Computed values

1. monoclinic HfO2 in P21/c, Al replacing Hf complexed with W replacing Hf (Al_Hf–W_Hf), charge state 0, total spin 1/2, approximate point group C1: r²SCAN on HSE06 geometries total spin-up minus spin-down population of the Al atoms 0.00 electrons, total spin-up minus spin-down population of the Hf atoms 0.05 electrons, total spin-up minus spin-down population of the O atoms 0.23 electrons, total spin-up minus spin-down population of the W atoms 0.73 electrons
2. GaN (10-10) slab with every top Ga bonded to one OH and every top N to one H, after swapping 4.1 OH/nm² for Br, surface area of 0.99 nm² per cell: rev-vdW-DF2//r²SCAN+rVV10 vacuum potential energy step change from the unmodified surface, relative to the deep-slab potential 0.73 eV
3. α-cristobalite SiO2(101) with 4.9 single silanols per nm², reaction O-AlMeCl* + OH → O-AlMe(OH)* + Cl (ligand's substitution by a radical; following O-H* + AlMe2Cl → O-AlMeCl* + CH4; the grafted Al is bonded to one O and one OH of the surface), 1.63 nm² cell: ωB97M-V//r²SCAN+rVV10 (remark: not checked against measurements; no saddle was found) overall reaction barrier, maximum energy rise from any state to a subsequent state, including product desorption 0.36 eV
4. ferroelectric HfO2 (space group Pca2_1) doped with yttrium at 12.5% of the cation sites in clusters of neighboring atoms and compensated by vacancies at 3.12% of the oxygen sites, Hf28Y4O62 cell at zero stress, coherent polarization reversal via the tetragonal structure: r2SCAN half of the polarisation reversal 2P_s along the c-axis 39.9 μC/cm²
5. polar orthorhombic (Pca21) Hf0.5Zr0.5O2 with Sc on 12.5% of the cation sites and compensating vacancies on 3.12% of the O sites, (001) film at -2% biaxial strain, one quasi-random Hf14Zr14Sc4O62 cell, uniform polarization reversal with the polar and spacer layers swapping roles: r²SCAN+rVV10 (remark: the polar phase is strongly distorted) transition-state cell volume normalised by the number of cation sites 32.50 Å³, calculated bandgap (at the transition state) 4.16 eV
6. gas-phase dissociation GaMe(OtBu) → Ga(OtBu) + CH3: CCSD(T)//ωB97X-D3(BJ) (remark: not checked against measurements) bond dissociation energy (BDE) at 0 K 0.86 eV
7. amorphous indium-zinc oxide (2:1 In:Zn), O atom (bonded to 3 In and 1 Zn; 3.14 Å from the defect) at interstitial H (charge +1; as a hydroxyl; nearest metals Zn at 2.4 Å, In at 2.6 Å, In at 2.8 Å, In at 2.8 Å and In at 3.4 Å): LAK on r²SCAN geometries (remark: such values missed their lab check; a learned potential made the glass; includes a lasting rearrangement of the glass; the sign means little, as η is near 1) ¹⁷O quadrupolar coupling constant C_Q 3.31 MHz
8. RuAl in Pm-3m, randomly placed Nb atoms on Al sites, 2.8 per 100 lattice sites, or 6% of the Al sites, atoms at rest, averaged over directions: r²SCAN + Kubo-Greenwood on PBEsol geometries residual resistivity ρ0 12.6 μΩ cm, concentration-normalised residual resistivity of the defects 4.5 μΩ cm per % of sites